Formula  Space group  Method  Result
W2GaSi3  P4mm  r2SCAN meta-GGA  average Bader volume of W 15.7 Å3; average Bader volume of Ga 12.5 Å3; average Bader volume of Si 13.1 Å3
C5H5BF3NO  P-1  r2SCAN+rVV10  average Bader volume of C 10.0 Å3; average Bader volume of H 5.1 Å3; average Bader volume of B 1.1 Å3; average Bader volume of O 14.3 Å3; average Bader volume of N 14.1 Å3; average Bader volume of F 15.5 Å3